Computed values

Formula	Space group	Functional	Result	observed
ilmenite-type MgGeO3	-	r²SCAN	theoretical density 4.96 g/cm^3; energy relative to competing phases 9 meV/atom; cohesive energy Ec 5.16 eV per atom	density 4.97 g/cm³ (ilmenite)
BaHg5	P6/mmm	r²SCAN	theoretical density 11.05 g/cm^3; energy relative to competing phases 68 meV/atom; cohesive energy Ec 1.03 eV per atom; density of states at the Fermi energy 0.51 per eV per atom	-
MnS	P63/mmc	r²SCAN	theoretical density 4.24 g/cm^3; energy relative to competing phases 30 meV/atom; cohesive energy Ec 4.18 eV per atom	MnS (Fm-3m): cohesive energy 185 kcal/mol (six-coordinate structure); MnS (α, cubic, Fm-3m): density 4 g/cm³ (298 K)
tetragonal PdBi2	I4/mcm, No. 140	r²SCAN+rVV10	theoretical density 12.05 g/cm^3; energy relative to competing phases 66 meV/atom; cohesive energy Ec 3.34 eV per atom; density of states at the Fermi energy 0.44 per eV per atom	PdBi2 (α, C2/m): density 11.65 g/cm³ (X-ray density)
rhombohedral CaHgO2	R-3m, No. 166	r²SCAN	theoretical density 6.56 g/cm^3; energy relative to competing phases -110 meV/atom; cohesive energy Ec 3.98 eV per atom	-
Pd5BH4	R-3m	r²SCAN	theoretical density 9.26 g/cm^3; energy relative to competing phases 48 meV/atom; cohesive energy Ec 3.71 eV per atom; density of states at the Fermi energy 0.23 per eV per atom	-
hexagonal ScPt2Be3	P6/mmm, No. 191	r²SCAN	theoretical density 9.63 g/cm^3; energy relative to competing phases 53 meV/atom; cohesive energy Ec 5.25 eV per atom; density of states at the Fermi energy 0.46 per eV per atom	-
orthorhombic SrGe2O5	Cmce, No. 64	r²SCAN	theoretical density 5.68 g/cm^3; energy relative to competing phases 19 meV/atom; cohesive energy Ec 5.21 eV per atom	-
rhombohedral LiRuO3	R3c, No. 161	r²SCAN	theoretical density 5.39 g/cm^3; energy relative to competing phases 12 meV/atom; cohesive energy Ec 4.75 eV per atom	-
CrTi2VO5N	P1	r²SCAN	theoretical density 4.80 g/cm^3; energy relative to competing phases 57 meV/atom; cohesive energy Ec 6.28 eV per atom	-
baddeleyite TiO2	-	r²SCAN	theoretical density 4.58 g/cm^3; energy relative to competing phases 42 meV/atom; cohesive energy Ec 6.73 eV per atom	density 4.72 g/cm³ (akaogiite); TiO2 (tetragonal): cohesive energy 1905 kJ/mol, or 6.581 eV per atom (atomization energy at 0 K)
rhombohedral CsGeH3	R3m, No. 160	r²SCAN+rVV10	theoretical density 3.64 g/cm^3; energy relative to competing phases 9 meV/atom; cohesive energy Ec 2.58 eV per atom	-
PtIrO2	R-3m	SCAN	theoretical density 14.20 g/cm^3; density of states at the Fermi energy 0.10 per eV per atom	-
trigonal Na12Sr2Ca(CN2)9	P-3m1, No. 164	r²SCAN	theoretical density 2.49 g/cm^3; energy relative to competing phases -11 meV/atom; cohesive energy Ec 4.85 eV per atom	-
ScV2MoC3H	R3m	r²SCAN	theoretical density 6.00 g/cm^3; cohesive energy Ec 6.03 eV per atom; density of states at the Fermi energy 0.413 per eV per atom	-
monoclinic Ni3GeO5	C2/m, No. 12	r²SCAN+U	theoretical density 6.04 g/cm^3	-